Simulation summary

* HI* dissociation into H* and I* on C2H5-covered Ru(0001) (C2H5 coverage 5.9 nm⁻²), 1.02 nm² cell: optB88-vdW//rev-vdW-DF2 (remark: the same calculation in rev-vdW-DF2 missed its lab check on clean surfaces' barriers; the barrier may be too low, as DFT didn't follow the whole path) activation barrier relative to the adsorbed reactant 0.09 eV, transition-state energy relative to the separately adsorbed products 2.08 eV, TS energy vs. gas-phase reactant -0.22 eV
* reaction RhCp(CO)2* → RhCp(CO)* + CO* on Rh(211) precovered with 7.9 NH per nm², 1.78 nm² cell: rev-vdW-DF2 (remark: this method missed its lab check on clean surfaces' barriers; an adsorbate's ring lies on the surface, and has nearly left its metal; the barrier may be too high, as the path starts above the reactants' lowest state) activation barrier relative to the adsorbed reactant 1.02 eV